r²SCAN gives a substitutional vanadium impurity at the Ni site in ilmenite TiNiO<sub>3</sub> (R-3) (1 out of 8) a lattice constant a of 5.038 Å, a length of lattice vector c of 13.75 Å, an average distance from the dopant site to its 6 nearest neighbors of 2.070 Å and a volume change per atom of 0.496 %.
r²SCAN gives a substitutional Au impurity at the Pt site (Au<sub>Pt</sub>) in AlPtCaSr (R3m) (14.3% Au doping) a lattice constant a of 4.339 Å, a length of lattice vector c of 23.47 Å, an average distance from the dopant site to its 3 nearest neighbors of 2.575 Å and a volume change per atom of 0.624 %.